hybrid DFT (HSE06) predicts that Sb on the Ta site (Sb$_\text{Ta}$) in C15 TaV$_2$ (space group Fd-3m) (1 out of 8) has a substitutional energy of 0.05 eV.
SevenNet-0 (machine-learned potential) predicts that Ti on the Pd site (Ti$_\text{Pd}$) in A15 V$_3$Pd (1 out of 8) has a substitutional energy of 0.96 eV.
hybrid DFT (HSE06) gives In on the Al site (In$_\text{Al}$) in CaAuAl$_2$ (space group Cmcm) (1 out of 16) a substitutional energy of 0.11 eV.
DFT (PBEsol) predicts that K on the Zr site (K$_\text{Zr}$) in c-Zr$_3$N$_4$ (1 out of 12) has a substitutional energy of 7.10 eV.